Computed values

Calculations on a Zn atom (bonded to 5 O at 1.98 to 2.14 Å) in a-InZnO (In:Zn = 1:2) (defect-free, melt-quenched sample 6) with HSE06 on r²SCAN geometries (remark: such values missed their lab check; a learned potential made the glass) yield a zinc-67 quadrupolar coupling C_Q of 11.2 MHz.

With LAK on r²SCAN geometries, we obtain for a Zn atom (bonded to 4 O; 3.48 Å from the defect) at an O vacancy holding one H (charge -1; as H on metal; the missing O was bonded to 2 In and 2 Zn; nearest metals Zn at 2.0 Å, In at 2.0 Å, Zn at 2.2 Å, In at 2.4 Å and Zn at 3.1 Å) in non-crystalline In–Ga–Zn oxide with [In]:[Ga]:[Zn] = 5:1:6 (remark: such values missed their lab check; a learned potential made the glass; it may ionize in a larger cell; metals trap two of the electrons, and in HSE06 such forms are almost never as stable as charge +1; the sign means little, as η is near 1) a zinc-67 quadrupolar coupling C_Q of 18.1 MHz.

With LAK on r²SCAN geometries, we obtain for a Zn atom (bonded to 4 O; to 5 O without the defect; 2.55 Å from the defect) at an O vacancy holding one H (charge +1; as H on metal; the missing O was bonded to 4 Zn; nearest metals Zn at 1.9 Å, Zn at 2.0 Å, Zn at 2.0 Å, Zn at 2.6 Å and In at 3.0 Å) in a-InZnO (In:Zn = 1:5) (remark: such values missed their lab check; a learned potential made the glass) a zinc-67 quadrupolar coupling C_Q of -19.6 MHz.

Calculations on a Zn atom (bonded to 4 O; 2.33 Å from the defect) at interstitial H (charge -1; as a hydroxyl; nearest metals Zn at 2.2 Å, Zn at 2.3 Å, Zn at 2.3 Å, Zn at 2.4 Å and Zn at 2.5 Å) in a-GaZnO (Ga:Zn = 1:5) with r²SCAN (remark: such values missed their lab check; a learned potential made the glass; it may ionize in a larger cell; metals trap two of the electrons, and in HSE06 such forms are almost never as stable as charge +1) yield a zinc-67 quadrupolar coupling C_Q of 36.9 MHz and an asymmetry ηQ of the quadrupole coupling tensor of 0.56.

With HSE06 on r²SCAN geometries, we obtain for a Zn atom (bonded to 4 O; 3.39 Å from the defect) at an O vacancy (charge +2; the missing O was bonded to 1 In and 2 Zn; nearest metals Zn at 2.0 Å, In at 2.1 Å, Zn at 2.4 Å, Zn at 3.4 Å and Zn at 3.4 Å) in a-InZnO (In:Zn = 1:1) (remark: such values missed their lab check; a learned potential made the glass; includes a lasting rearrangement of the glass) a zinc-67 quadrupolar coupling C_Q of 33.0 MHz.

Calculations on a Zn atom (bonded to 4 O; to 5 O without the defect; 3.93 Å from the defect) at an O vacancy holding one H (charge -1; as H on metal; the missing O was bonded to 3 Ga; nearest metals Ga at 1.2 Å, Ga at 1.8 Å, Ga at 2.8 Å, Ga at 2.9 Å and Zn at 3.5 Å) in amorphous Ga-Zn oxide (Ga:Zn = 2:1) with HSE06 on r²SCAN geometries (remark: such values missed their lab check; a learned potential made the glass; metals trap two of the electrons) yield a zinc-67 quadrupolar coupling C_Q of 28.4 MHz.

Calculations on a Zn atom (bonded to 4 O; to 5 O without the defect; 3.40 Å from the defect) at an O vacancy holding one H (charge -1; as H on metal; the missing O was bonded to 1 Ga and 3 Zn; nearest metals Zn at 1.8 Å, Zn at 1.9 Å, Ga at 2.3 Å, Zn at 2.4 Å and Zn at 3.3 Å) in a-GaZnO (Ga:Zn = 1:2) with LAK on r²SCAN geometries (remark: such values missed their lab check; a learned potential made the glass; metals trap two of the electrons, and in HSE06 such forms are almost never as stable as charge +1; includes a lasting rearrangement of the glass; the sign means little, as η is near 1) yield a zinc-67 quadrupolar coupling C_Q of 26.5 MHz.

With HSE06 on r²SCAN geometries, we obtain for a Zn atom (bonded to 4 O; 2.67 Å from the defect) at interstitial H (charge -1; as H on metal; nearest metals Zn at 1.6 Å, Zn at 1.7 Å, Zn at 2.7 Å, In at 2.9 Å and Zn at 3.2 Å) in a-InZnO (In:Zn = 1:3) (remark: such values missed their lab check; a learned potential made the glass; usually not the lowest form at this charge; includes a lasting rearrangement of the glass) a zinc-67 quadrupolar coupling C_Q of -8.2 MHz.

Calculations on a Zn atom (bonded to 5 O; to 4 O without the defect; 2.61 Å from the defect) at interstitial H (charge -1; as a hydroxyl; nearest metals In at 2.5 Å, Zn at 2.6 Å, In at 2.7 Å, In at 2.7 Å and Zn at 2.8 Å) in amorphous In-Ga-Zn oxide (In:Ga:Zn = 1:2:1) with r²SCAN (remark: such values missed their lab check; a learned potential made the glass; it may ionize in a larger cell; metals trap two of the electrons, and in HSE06 such forms are almost never as stable as charge +1; includes a lasting rearrangement of the glass; the sign means little, as η is near 1) yield a zinc-67 quadrupolar coupling C_Q of -15.4 MHz and an asymmetry ηQ of the quadrupole coupling tensor of 0.96.

Calculations on a Zn atom (bonded to 4 O; to 5 O without the defect; 2.33 Å from the defect) at an O vacancy (charge +2; the missing O was bonded to 1 Ga and 3 Zn; nearest metals Zn at 2.1 Å, Zn at 2.3 Å, Ga at 2.9 Å, Zn at 2.9 Å and Zn at 3.4 Å) in amorphous In-Ga-Zn oxide (In:Ga:Zn = 1:1:2) with LAK on r²SCAN geometries (remark: such values missed their lab check; a learned potential made the glass) yield a zinc-67 quadrupolar coupling C_Q of -16.5 MHz.

Calculations on a Zn atom (neighbours O at 1.96, 1.97 and 2.06 Å; H at 1.82 Å; nearest metal Ga at 2.97 Å; 1.82 Å from the defect) at an O vacancy with one H 2.5 Å away (charge -1; as H on metal; the missing O was bonded to 2 In, 1 Ga and 1 Zn; the metals nearest to the vacant site are In at 1.6 Å, Ga at 1.7 Å, Zn at 2.3 Å, In at 2.6 Å and In at 3.5 Å) in non-crystalline In–Ga–Zn oxide with [In]:[Ga]:[Zn] = 2:3:1 with r²SCAN (remark: such values missed their lab check; a learned potential made the glass; metals trap two of the electrons, and in HSE06 such forms are almost never as stable as charge +1) yield a zinc-67 quadrupolar coupling C_Q of 48.7 MHz and an asymmetry ηQ of the quadrupole coupling tensor of 0.39.

With r²SCAN, we obtain for a Zn atom (bonded to 4 O at 1.94 to 2.04 Å) (the lower in coupling of 2 such) in non-crystalline In–Ga–Zn oxide with [In]:[Ga]:[Zn] = 1:3:6 (defect-free, melt-quenched sample 6) (remark: such values missed their lab check; a learned potential made the glass) a zinc-67 quadrupolar coupling C_Q of -8.9 MHz and an asymmetry ηQ of the quadrupole coupling tensor of 0.72.

With HSE06 on r²SCAN geometries, we obtain for a Zn atom (bonded to 4 O; 3.26 Å from the defect) at an O vacancy (charge +2; the missing O was bonded to 1 In, 1 Ga and 2 Zn; nearest metals Zn at 1.5 Å, Ga at 2.3 Å, In at 2.4 Å, Ga at 3.2 Å and Zn at 3.3 Å) in low-density amorphous InGaZnO4 (5.53 g/cm³) (remark: such values missed their lab check; a learned potential made the glass; the sign means little, as η is near 1) a zinc-67 quadrupolar coupling C_Q of 17.3 MHz.

With LAK on r²SCAN geometries, we obtain for a Zn atom (neighbours O at 1.87, 1.93, 1.97 and 2.10 Å; nearest metal Zn at 2.85 Å; 2.47 Å from the defect) at an O vacancy (charge +2; the missing O was bonded to 2 Ga and 2 Zn; nearest metals Ga at 2.2 Å, Zn at 2.4 Å, Zn at 2.5 Å, Ga at 2.6 Å and Ga at 3.2 Å) in amorphous Ga-Zn oxide (Ga:Zn = 1:1) (remark: such values missed their lab check; a learned potential made the glass) a zinc-67 quadrupolar coupling C_Q of 24.2 MHz and an asymmetry ηQ of the quadrupole coupling tensor of 0.76.

With HSE06 on r²SCAN geometries, we obtain for a Zn atom (bonded to 4 O; 2.43 Å from the defect) at an O vacancy holding two H (charge +2; as one H on metal and a hydroxyl; the missing O was bonded to 4 In; nearest metals In at 2.1 Å, In at 2.3 Å, In at 2.3 Å, In at 2.7 Å and Zn at 3.7 Å) in amorphous In-Zn oxide (In:Zn = 2:1) (remark: such values missed their lab check; a learned potential made the glass) a zinc-67 quadrupolar coupling C_Q of -18.0 MHz.

Calculations on a Zn atom (bonded to 4 O at 1.92 to 2.08 Å) in amorphous In-Ga-Zn oxide (In:Ga:Zn = 2:1:2) (defect-free, quenched sample 6) with r²SCAN (remark: such values missed their lab check; a learned potential made the glass) yield a zinc-67 quadrupolar coupling C_Q of -18.6 MHz and an asymmetry ηQ of the quadrupole coupling tensor of 0.09.

With LAK on r²SCAN geometries, we obtain for a Zn atom (bonded to 5 O; to 4 O without the defect; 3.79 Å from the defect) at an O vacancy with one H 4.2 Å away (charge -1; as H on metal; the missing O was bonded to 1 In and 3 Zn; the metals nearest to the vacant site are Ga at 1.5 Å, In at 1.8 Å, Zn at 2.5 Å, Zn at 2.6 Å and Zn at 3.3 Å) in non-crystalline In–Ga–Zn oxide with [In]:[Ga]:[Zn] = 1:1:4 (remark: such values missed their lab check; a learned potential made the glass; metals trap two of the electrons, and in HSE06 such forms are almost never as stable as charge +1) a zinc-67 quadrupolar coupling C_Q of 16.3 MHz.